Crystal, Symmetry, System, Theory, Result
Be2HgZnSeTe3, Pmm2, -, DFT-r2SCAN, formation enthalpy -0.46 eV per atom
ZnCuIrSr, "R3m, no. 160", "neutral Cu-on-Zn antisite defect, 32-atom host supercell", DFT-r2SCAN, average DOS within approximately ±0.4 eV of the Fermi level 0.448 states/eV per atom
Al4CuNi5(110), "P4/mmm, no. 123", 8.1 Å thick layer, optPBE-vdW, calculated bandgap 0.00 eV
SnHf3N2, "P63/mmc, no. 194", "neutral vacant Hf site (6-fold site), 36-atom supercell, referenced to the pure elements", MACE-MPA-0 (machine-learned potential), E_form 2.77 eV